compound, space group, system, functional, remark, ΔHf [eV per atom], measured
CdIn₂SnO₆, P-6m2, -, r2SCAN meta-GGA, -, -1.51, -
Ni₃Cu₃Sn₂, Pm, -, MACE-MPA-0 (machine-learned potential), -, -0.09, -
Fe₄B₃C₃O₁₅, R3, -, PBE+U, -, -2.03, -
Pb₄SSeTe₂, Pm, -, r2SCAN+rVV10, -, -0.57, -
V₂AlGaO₆, R3, -, DFT-LDA, doubtful: it includes the strain energy of another functional's geometry, -2.62, -
GaInNSb, P4/mmm, -, PET-OMat-S (machine-learned potential), -, 0.66, -
TiSi3O8, R3m, -, MACE-MPA-0 (machine-learned potential), -, -2.98, -
InGaSe₃, P6₃/mmc, -, r2SCAN meta-GGA, -, -0.51, -
CO₂, I-42d, -, GGA-PBEsol, -, -1.03, -
Na₄BiFe₃O₈, R-3m, -, PBE+U, -, -1.71, -
Hg2FI, I4mm, -, r2SCAN meta-GGA, -, -0.79, -
Nb3Mo3PtAl, Pmm2, -, GGA-PBEsol, -, -0.26, -
Ti₂AgCu₃Al₂, Pm, -, GGA-PBE, -, -0.14, -
FeLi₃, Pm-3m, -, optB88-vdW, doubtful: it includes the strain energy of another functional's geometry, 0.42, -
RuNi2Cd, Fm-3m, -, MS2, -, 0.33, -
CdZn₂O₃, P3m1, -, SevenNet-0 (machine-learned potential), -, -1.29, -
MgCdZn₂O₄, R3m, -, GGA-PBEsol, -, -1.62, -
Ag₅Cl₃Br₂, Immm, -, PET-OMat-S (machine-learned potential), -, -0.51, -
InAlSb2, P-4m2, -, r2SCAN+rVV10, -, -0.20, -
MnFeTi₂O₆, R3, -, WC, doubtful: it includes the strain energy of another functional's geometry, -2.30, -
TaNbC, P3m1, ordered P3m1 structure with 40% unlike-atom pairs, r2SCAN meta-GGA, doubtful: it includes the strain energy of another functional's geometry, -0.68, -
W₃MoSi₈, C2/m, -, GGA-PBE, doubtful: it includes the strain energy of another functional's geometry, -0.33, -
TiSSe, -, sheet, DFT-LDA, doubtful: it includes the strain energy of another functional's geometry, -1.24, -
SrMgF₄, R-3m, -, GGA-PBEsol, -, -3.61, -
TiPt₄Al, F-43m, -, DFT-LDA, doubtful: it includes the strain energy of another functional's geometry, -0.35, -
In₂PBi, P3m1, -, SCAN, doubtful: it includes the strain energy of another functional's geometry, -0.10, -
Sn3GeO8, P2, -, LAK, -, -1.96, -
Ti₂RuFeO₆, R3, -, RPBE, doubtful: it includes the strain energy of another functional's geometry, -1.87, -
ScN, P-6m2, -, GGA-PBEsol, -, -1.55, "ScN (Fm-3m): formation enthalpy = -284.5 kJ/mol (single crystal, 298 K)"
Na₂CoSnO₄, C2/m, -, GGA-PBE, -, -1.44, -
AuSn₂Sb₂, C2/c, -, GGA-PBEsol, -, -0.06, -
TaNbSe₅, P1, -, GGA-PBE, doubtful: it includes the strain energy of another functional's geometry, -0.49, -